compound; space group; functional; remark; result; measured
NbSe2Cl2; C2/m; r²SCAN; -; calculated band gap E_g 1.12 eV; -
KMn4O8; C2/m, No. 12; r2SCAN+U; the magnetic order is undecided; total magnetic moment per atom 0.38 μB/atom; -
Li3NiF5; R3m, No. 160; r2SCAN+U; -; "density ρ 3.23 g/cm³; E_compound − E_competing phases 74 meV per atom"; -
U3Ni6Si2; Im-3m, No. 229; r²SCAN; -; volume 14.5 A^3/atom; -
LiYMgNiAl2; Cmcm, No. 63; PBE; -; formation energy from the elements -0.40 eV/atom; -
YPt2Al; R-3m, No. 166; r²SCAN; -; volume 19.1 A^3/atom; -
BaI2O6; C2/c, No. 15; PBE; -; "density ρ 4.54 g/cm³; E_compound − E_competing phases 26 meV per atom; cohesive energy per atom 3.61 eV/atom"; density = 5.23 g/cm³ (293 K)
Heusler MgNi2Sn; -; PBEsol; -; total magnetic moment per atom 0.00 μB/atom; -
Y2Se2S; Pmmm, No. 47; HSE06; -; "calculated smallest direct gap 2.40 eV; density ρ 4.29 g/cm³; E_compound − E_competing phases 22 meV per atom"; -
NaCrTe2; P-3m1, No. 164; r2SCAN+rVV10; -; volume 25.9 A^3/atom; -
Ba2CoNpO6; Fm-3m, No. 225; r²SCAN; -; "density ρ 7.69 g/cm³; E_compound − E_competing phases -27 meV per atom; cohesive energy per atom 5.89 eV/atom"; -
CaSiP; Pnma, No. 62; LAK; -; volume 23.4 A^3/atom; -